First-principles data

Compound, Case, Functional, Remark, Result
interstitial H at the coincidence interface of B20 CoSi(001) with Ti(0001), "one solute atom per 1.15 nm², matched at 6:15 surface cells, rotated by 0°, Ti strained by 3.4% and -0.5%", RPBE, "the same calculation in r2SCAN missed its lab check; an idealized interface, with no sites tried inside the Ti; the partner has distorted; the interface was relaxed in a higher electronic state; the conductor would break within itself first", Rice-Wang change in the work of separation per solute atom (negative if embrittling) (solute on the Ti fracture surface) -0.47 eV
Ni solute at the Σ5(310)[001] STGB in fcc Rh, one solute atom per 0.91 nm², DFT-PBEsol, only its sign in r2SCAN was checked against measurements, Rice-Wang change in the work of separation per solute atom (negative if embrittling) (solute left where the cleavage finds it) 0.16 eV